DFT results

Crystal  Space group  Case  Functional  Remark  Result
BaLaFe<sub>2</sub>O<sub>6</sub>  P4/mmm, #123  -  MS-B86bl  -  net spin moment 0.7 μB per atom
In2AlSb3  Cmcm  -  HSE06  doubtful: it includes the strain energy of another functional's geometry  formation energy from the elements 0.0 eV atom⁻¹
L11 PtCu  -  +0.8% biaxial strain parallel to (10-10)  PET-OMAD-S (machine-learned potential)  -  strain-induced change in total energy 1.761 meV per atom; mean in-plane stress σ<sub>∥</sub> (positive = tensile) 2.588 GPa
Ba<sub>2</sub>SrRuS<sub>6</sub>  I4/m, #87  -  r2SCAN  -  spin polarization near E<sub>F</sub> -9.00 %; maximum local spin moment 0.108 μB
delafossite CuAlO2  R-3m  +2% uniaxial strain along [0001]  r2SCAN  -  strain-induced change in total energy 6.547 meV per atom; tension-positive uniaxial stress 10.77 GPa
L12 FePd<sub>3</sub>  -  spin polarization neglected  LDA  -  density of states within about 0.4 eV of the Fermi energy 2.244 states/eV per atom
TbV<sub>4</sub>Ge<sub>2</sub>  P4<sub>2</sub>/mnm, #136  -  PBE  -  V/N 17 Å³ per atom
HfZrVS<sub>6</sub>  R3, #146  -  vdW-DF-C09  -  density of states within about 0.2 eV of the Fermi energy 0.548 states/eV per atom; spin polarization near E<sub>F</sub> 96.67 %; maximum local spin moment 1.142 μB
Ta<sub>2</sub>Pt<sub>9</sub>Ni  P4/mmm, #123  -  HSE06  -  density of states within about 0.4 eV of the Fermi energy 0.323 states/eV per atom; spin polarization near E<sub>F</sub> -25.30 %; maximum local spin moment 1.041 μB
MgAu<sub>2</sub>Ga  Fm-3m, #225  +0.8% biaxial strain parallel to (001)  r²SCAN+D4  -  density of states within about 0.2 eV of the Fermi energy 0.267 states/eV per atom; mean Fermi velocity ⟨v<sub>F</sub>⟩ 11.87 10⁵ m/s
CrMnAl<sub>2</sub>  P4/mmm, #123  -  HSE06  doubtful  V/N 15 Å³ per atom
Na<sub>5</sub>NpO<sub>6</sub>  C2/m, #12  +0.75% biaxial strain parallel to (100)  PBEsol+D3(BJ)+SOC  -  strain-induced change in total energy 0.567 meV per atom; mean in-plane stress σ<sub>∥</sub> (positive = tensile) 0.987 GPa